RuZn$_2$Si in P6$_3$/mmc, no. 194 was studied in r2SCAN, where its E$_{form}$ equals -0.27 eV/atom.